First-principles data

wurtzite AlN (P6$_{3}$mc), (N$_\text{i}$ + Y$_\text{Al}$) complex, charge state +3, C1 symmetry
functional: PBEsol at r²SCAN's lattice
remark: the structure may be metastable in r2SCAN
shortest N–N bond length at the defect: 1.260 Å